Calculated properties

Q: What does DFT-PBEsol give for a slab cut parallel to the (110) plane of MoRu2Al (approximately 8 Å thick, with Cu on the outermost Ru sites)?
A: The nearest-neighbor distance averaged over all atoms is 2.481 angstrom, the thickness between the outermost atoms is 6.558 angstrom and the nearest-neighbour distance from a substitution site to the rest of the slab is 2.430 angstrom.

Task: estimate the DFT-PBEsol result for orthorhombic TiPd martensite(100) (slab thickness = 6.8 Å).
Answer: nearest-neighbor distance averaged over all atoms 2.652 angstrom, geometric slab thickness excluding atomic radii 4.535 angstrom and minimum distance between any two atoms 2.619 angstrom

Q: What does DFT-r2SCAN give for the (100) surface of YCu4As2 [P42/mnm] (7.3 Å film)?
A: The nearest-neighbor distance averaged over all atoms is 2.487 angstrom, the geometric slab thickness excluding atomic radii is 6.692 angstrom and the minimum distance between any two atoms is 2.358 angstrom.

Task: estimate the DFT-r2SCAN result for the (001) surface of NbNi2 [I4/mmm] (11.7 Å film).
Answer: nearest-neighbor distance averaged over all atoms 2.558 angstrom, geometric slab thickness excluding atomic radii 10.27 angstrom and minimum distance between any two atoms 2.549 angstrom

Q: What does DFT-r2SCAN give for Ag4Cu(110) [No. 129] (slab thickness = 8.1 Å)?
A: The nearest-neighbor distance averaged over all atoms is 2.712 angstrom, the geometric slab thickness excluding atomic radii is 6.199 angstrom and the minimum distance between any two atoms is 2.560 angstrom.

Task: estimate the DFT-r2SCAN result for RbCl2F(010) [No. 8] (slab thickness = 6.9 Å).
Answer: nearest-neighbor distance averaged over all atoms 2.219 angstrom, geometric slab thickness excluding atomic radii 5.162 angstrom and minimum distance between any two atoms 2.009 angstrom

Task: estimate the DFT-r2SCAN result for ScTa2Ga4(101) [No. 139] (slab thickness = 8.4 Å).
Answer: nearest-neighbor distance averaged over all atoms 2.689 angstrom, geometric slab thickness excluding atomic radii 6.758 angstrom and minimum distance between any two atoms 2.635 angstrom

Q: What does DFT-r2SCAN give for NbCuSn(010) [No. 62] (slab thickness = 3.9 Å)?
A: The nearest-neighbor distance averaged over all atoms is 2.543 angstrom, the geometric slab thickness excluding atomic radii is 2.615 angstrom and the minimum distance between any two atoms is 2.530 angstrom.

Q: What does DFT-PBEsol give for a (010) film of Co2Ge3 (about 10 Å thick, with Al for the outermost Ge)?
A: The nearest-neighbor distance averaged over all atoms is 2.239 angstrom, the thickness between the outermost atoms is 7.479 angstrom and the nearest-neighbour distance from a substitution site to the rest of the slab is 2.293 angstrom.

Task: estimate the DFT-PBEsol result for the (001) surface of MnGa12 [Im-3] (3.7 Å film).
Answer: nearest-neighbor distance averaged over all atoms 2.670 angstrom, geometric slab thickness excluding atomic radii 2.850 angstrom and minimum distance between any two atoms 2.633 angstrom

Q: What does DFT-PBEsol give for the (110) surface of TaRu2Fe [Fm-3m] (8.6 Å film)?
A: The nearest-neighbor distance averaged over all atoms is 2.574 angstrom, the geometric slab thickness excluding atomic radii is 6.512 angstrom and the minimum distance between any two atoms is 2.546 angstrom.

Task: estimate the DFT-PBEsol result for the (100) surface of MgZn2S3 [I-4m2] (3.8 Å film).
Answer: nearest-neighbor distance averaged over all atoms 2.261 angstrom, geometric slab thickness excluding atomic radii 2.437 angstrom and minimum distance between any two atoms 2.230 angstrom